Within HSE, a Ga atom (bonded to 3 N at 1.95 to 1.99 Å and 1 Ga at 2.84 Å; 1.9 Å from the defect's centre; 6.0 Å into the GaN from the interface at the Ga face (0001) of GaN) at an N vacancy (charge 0; spin moment 1 μB; 6.0 Å into the GaN from the interface at the N face (000-1) of GaN) in a stack of Si3N4/GaN (polar faces) (remark: one small model of the interface) is found to have an intrinsic-atomic-orbital (IAO) charge of Ga (ground state) of 0.62 e. A Ga atom (bonded to 3 N at 1.95 to 2.02 Å; 1.8 Å from the defect's centre; 4.0 Å into the Al0.25Ga0.75N from the interface at the N face (000-1) of Al0.25Ga0.75N) at an N vacancy (charge -1; 3.3 Å into the Al0.25Ga0.75N from the interface at the N face (000-1) of Al0.25Ga0.75N) in a stack of Si3N4 on the polar faces of Al0.25Ga0.75N was studied in HSE (remark: one small model of the interface), where its intrinsic-atomic-orbital (IAO) charge of Ga (ground state) equals 0.60 e.